Simulation summary

| formula | space group | functional | remark | volume per atom [Å3/atom] |
|---|---|---|---|---|
| Cs2RbWO3F3 | R3 | r2SCAN meta-GGA | doubtful: the cells may differ in a second way, such as a distortion that only some of them made, so their differences needn't come from the stated change | 20.1 |
| As1 S2 Y3 | P-3m1 | r²SCAN+SOC | - | 22.3 |